Simulation summary

We ran BEEF-vdW on rescaled rev-vdW-DF2 geometries on iridium incorporated at one Si lattice site 3.1 Å beneath the Si-terminated (111) surface of TiSi₂ (C54) (axes a < b < c) (remark: the same calculation in rev-vdW-DF2 missed its lab check on pure metals; the clean surface is partly reconstructed) and found that its substitution energy (Ir taken from solid Ir, Si returned to solid Si) is 0.28 eV and its segregation energy (from the like site 4.4 Å deep, negative if this site is favored) is -0.30 eV.

We ran RPBE on rescaled rev-vdW-DF2 geometries on Zr-substituted tetragonal MoSi₂(112) (Si-terminated, one Si → Zr, site depth 2.5 Å) (remark: the same calculation in rev-vdW-DF2 missed its lab check on pure metals) and found that its substitution energy (Zr taken from solid Zr, Si returned to solid Si) is 1.11 eV and its segregation energy (from the like site 4.4 Å deep, negative if this site is favored) is -0.20 eV.